According to r2SCAN+U, MnV₂TeO₇ in P-1 (at 300 K) has a lattice thermal conductivity along the a axis of 6.3 W/(m·K), a κ_L,b of 5.4 W/(m·K) and a lattice thermal conductivity along the c axis of 4.2 W/(m·K).